First-principles data

With r2SCAN (our DFT code, on a learned potential's structure, mesh ang: 32), we obtain for a (10-14) GB in Ru missing one atom each at its spacious site and its tight site a segregation energy per point defect of -1.51 eV and a grain boundary energy of 3.42 J/m^2.
With r2SCAN, we obtain for a Σ27(115) grain boundary in Rh with H in hole 1 and F in hole 2 and F for its roomy atom a segregation energy per point defect of -1.88 eV, a grain boundary energy of -3.41 J/m^2, an excess volume per unit area of 1.58 Å and a specific grain boundary resistance of 0.7079 fΩ m².
With PET-MAD (a learned potential), we obtain for the Ru (20-23) grain boundary with Cl at interstitial site 1 a segregation energy per point defect of -1.90 eV, a grain boundary energy of 0.511 J/m^2 and an excess volume per unit area of 0.665 Å.
Calculations on the Σ7(123) molybdenum bicrystal interface with oxygen incorporated interstitially at site 2 with PET-MAD (a learned potential) yield a segregation energy per point defect of -2.65 eV, a grain boundary energy of -0.543 J/m^2 and an excess volume per unit area of 0.409 Å.
With r2SCAN, we obtain for a Σ5(310) grain boundary in Cu with S at interstitial site 1 (2-fold supercell) a segregation energy per point defect of -0.739 eV, an excess volume per unit area of 0.584 Å and a specific grain boundary resistance of 0.4545 fΩ m².
Calculations on a Σ7 twist (111) grain boundary in Rh with H in hole 1 and S in hole 3 and H for its roomy atom and P for its tight atom with r2SCAN (our DFT code, relaxing) yield a segregation energy per point defect of -0.812 eV, an excess volume per unit area of 0.782 Å and a specific grain boundary resistance of 0.4144 fΩ m².
With r2SCAN, we obtain for a Σ11(332) GB in W with interstitial O at site 3 a segregation energy per point defect of -3.32 eV, a grain boundary energy of 0.296 J/m^2 and an excess volume per unit area of 0.520 Å.
With PET-MAD (a learned potential), we obtain for a Σ3(111) GB in Mo with S segregated to the small-volume substitutional site a segregation energy per point defect of -2.35 eV and an excess volume per unit area of 0.886 Å.
With PET-MAD (a learned potential), we obtain for the Cu Σ11(113) grain boundary with O at interstitial sites 1 and 2 a segregation energy per point defect of -0.699 eV, a grain boundary energy of -1.77 J/m^2 and an excess volume per unit area of 1.70 Å.
Calculations on a Σ9(114) grain boundary in Mo with C in hole 1 and C in hole 3 and its roomy atom taken out, in a 2-fold cell with r2SCAN yield a segregation energy per point defect of -1.31 eV, a grain boundary energy of 1.78 J/m^2, an excess volume per unit area of 0.781 Å and a specific grain boundary resistance of 1.161 fΩ m².
With PET-MAD (a learned potential), we obtain for a Σ5(310) grain boundary in Mo with O at interstitial site 1 and C at interstitial site 3 a segregation energy per point defect of -2.02 eV and an excess volume per unit area of 0.717 Å.
With r2SCAN (VASP, on a learned potential's structure, coarse mesh), we obtain for a Σ7(123) grain boundary in Cu with C in hole 2 a segregation energy per point defect of -0.679 eV and a grain boundary energy of 0.545 J/m^2.
With PET-MAD (a learned potential), we obtain for the Ru (20-21) GB with S at both interstitial site 1 and the large-volume substitutional site a segregation energy per point defect of -0.459 eV, a grain boundary energy of 0.21 J/m^2 and an excess volume per unit area of 1.11 Å.
With PET-MAD (a learned potential), we obtain for a Ru (10-15) GB with C segregated to both interstice 3 and the compressed substitutional site and S to the expanded substitutional site a segregation energy per point defect of -0.582 eV, a grain boundary energy of 0.826 J/m^2 and an excess volume per unit area of 0.945 Å.
With PET-OMATPES (a learned potential), we obtain for the Co Σ5(210) GB with interstitial H (site 1) and S substituting for Co at the small-volume site in the 2× supercell a segregation energy per point defect of -0.609 eV, a grain boundary energy of 0.805 J/m^2 and an excess volume per unit area of 0.650 Å.
With PET-MAD (a learned potential), we obtain for the Ru (11-22) GB with C at interstitial site 1 and at the large- and small-volume substitutional sites a segregation energy per point defect of 0.243 eV, a grain boundary energy of 1.03 J/m^2 and an excess volume per unit area of 1.30 Å.
With PET-MAD (a learned potential), we obtain for Mo Σ3(111) GB + V_Mo (loose site) a segregation energy per point defect of -2.64 eV and an excess volume per unit area of 0.201 Å.
With r2SCAN, we obtain for a Σ9(221) grain boundary in Co with C at interstitial sites 1 and 3 a segregation energy per point defect of -0.534 eV, a grain boundary energy of 0.355 J/m^2 and an excess volume per unit area of 0.504 Å.
Calculations on a Σ19(116) grain boundary in tungsten decorated with chlorine interstitials at sites 1 and 3 with PET-MAD (a learned potential) yield a segregation energy per point defect of -3.88 eV, a grain boundary energy of -1.58 J/m^2 and an excess volume per unit area of 1.20 Å.
With PET-MAD (a learned potential), we obtain for a Σ5(210) grain boundary in Ir with Si in hole 1 a segregation energy per point defect of -1.10 eV, a grain boundary energy of 0.334 J/m^2 and an excess volume per unit area of 0.873 Å.
With PET-MAD (a learned potential), we obtain for the B-decorated W Σ9(114) grain boundary (GB variant 2, interstitial site 1) a segregation energy per point defect of -3.42 eV and an excess volume per unit area of 0.398 Å.
With PET-MAD (a learned potential), we obtain for a Σ11(113) grain boundary in iridium with host atoms replaced by phosphorus at the most spacious site and by silicon at the most crowded site a segregation energy per point defect of -0.809 eV, a grain boundary energy of -1.65 J/m^2 and an excess volume per unit area of 2.39 Å.
Calculations on a Σ3(112) grain boundary in W with H in hole 1, in a 2-fold cell with PET-MAD (a learned potential) yield a segregation energy per point defect of -0.582 eV and an excess volume per unit area of 0.125 Å.
Calculations on a Σ5(310) grain boundary in Co, second form, with H in hole 1 and B in hole 3 with PET-OMATPES (a learned potential) yield a segregation energy per point defect of -1.10 eV, a grain boundary energy of -0.0301 J/m^2 and an excess volume per unit area of 0.479 Å.
With r2SCAN (our DFT code, relaxing), we obtain for a 4-fold supercell of the rhodium Σ3(111) grain boundary containing an open-site vacancy and a compressed-site vacancy a segregation energy per point defect of -0.141 eV, an excess volume per unit area of 0.820 Å and a specific grain boundary resistance of 0.5024 fΩ m².
Calculations on a Σ17(410) grain boundary in Co with B in hole 1 with PET-OMATPES (a learned potential) yield a segregation energy per point defect of -2.39 eV, a grain boundary energy of -0.0682 J/m^2 and an excess volume per unit area of 0.227 Å.
Calculations on Cu Σ5(310) GB + V_Cu (tight site) with r2SCAN yield a segregation energy per point defect of -0.452 eV, a grain boundary energy of 1.54 J/m^2, an excess volume per unit area of 0.461 Å and a specific grain boundary resistance of 0.1644 fΩ m².
With PET-MAD (a learned potential), we obtain for a Σ3(112) rhodium grain boundary with boron segregated to interstitial site 1 a segregation energy per point defect of -0.843 eV, a grain boundary energy of 0.0912 J/m^2 and an excess volume per unit area of 0.405 Å.
With PET-MAD (a learned potential), we obtain for a Σ3(111) grain boundary in Cu with C in hole 1 and its roomy atom taken out and O for its tight atom, in a 7-fold cell a segregation energy per point defect of -0.293 eV, a grain boundary energy of 0.149 J/m^2 and an excess volume per unit area of 0.601 Å.
Calculations on the Co Σ5(210) GB with interstitial N (site 1) and B substituting for Co at the small-volume site in the 2× supercell with PET-OMATPES (a learned potential) yield a segregation energy per point defect of -1.02 eV, a grain boundary energy of 0.326 J/m^2 and an excess volume per unit area of 0.513 Å.
With PET-MAD (a learned potential), we obtain for a Σ3(112) grain boundary in Ir with O in hole 1 a segregation energy per point defect of -1.57 eV, a grain boundary energy of -0.542 J/m^2 and an excess volume per unit area of 0.564 Å.
Calculations on Mo Σ11(113) GB + C_i (site 1) + S_i (site 3) + Mo vacancy (loose site) with r2SCAN (VASP, on a learned potential's structure, coarse mesh) yield a segregation energy per point defect of -1.16 eV and a grain boundary energy of 1.94 J/m^2.